DFT results

SiO2/Si(110) stack, Si atom (bonded to 4 Si at 2.35 to 2.44 Å; 1.4 Å from the defect's centre; 0.8 Å into the Si from the interface) at an O vacancy (charge 0; 0.2 Å into the amorphous SiO2 from the interface) in a stack / r²SCAN ΔSCF on HSE06 geometries (remark: atoms' shifts narrowly missed their lab check; one small model of the interface; the frozen core made Si's shifts 12% too large in test molecules) / XPS binding-energy shift of Si 2p from the same atom's defect-free value -0.77 eV